First-principles data

Crystal  System  Theory  Remark  Result
ferroelectric orthorhombic HfO2  La_Hf–H_i pair, charge -1, spin 1/2, about C1 symmetry, nucleus: H with 1 O at 1.61 Å, 2 Hf at 2.21 to 2.48 Å and 1 La at 2.34 Å, part of the defect and with the most spin  PBEsol on HSE06 geometries  this charge is never the stable one; the electron may be partly the host's own  isotropic ¹H hyperfine coupling a 761 MHz; axial ¹H hyperfine coupling b (A∥ = a + 2b) 5.04 MHz; net spin on the atom (in its Voronoi cell) 0.456 electrons
amorphous In-Ga-Zn oxide (In:Ga:Zn = 2:1:2)  O atom (bonded to 1 In, 1 Ga and 1 Zn; 3.71 Å from the defect) at interstitial H (charge -1; as a hydroxyl; nearest metals Zn at 2.3 Å, Zn at 2.4 Å, In at 2.4 Å, Zn at 2.5 Å and Ga at 3.3 Å)  HSE06 on r2SCAN geometries  such values missed their lab check; a learned potential made the glass; it may ionize in a larger cell; metals trap two of the electrons, and in HSE06 such forms are almost never as stable as charge +1  quadrupole coupling C_Q of ¹⁷O 5.92 MHz
gas-phase formation of SiClI3 and HCl from SiCl2I2 and HI by protonolysis  -  ωB97X-D3(BJ)  -  reaction entropy at 298 K and 1 bar -6.6 J/(mol K); zero-point contribution to the reaction enthalpy 1.5 kJ/mol
β-Ga2O3, clean (010) surface  ordered monolayer of the sulfonic acid C4H10O3S (R-SO3H → RSO3* + H*, R = butyl, H* on a surface anion), grafting density 2.91 molecules/nm², 2 per simulation cell  rev-vdW-DF2  this kind of calculation missed its lab check; such tilts were far too large  mean tilt of the tails from the surface normal 60.5 degrees